formula & case & method & remark & (0/−) charge transition level above the VBM [eV] & pressure coefficient of ε(0/-1) − EV [meV/GPa] & d(EC − ET)/dp, 0/-1 level [meV/GPa] \\
\hline
monoclinic zirconium(IV) oxide & substitutional Fe on the Zr site, in its lowest form at each charge & DD-r²SCAN & the spin is unsure; not checked against measurements & 1.00 & 8 & -6 \\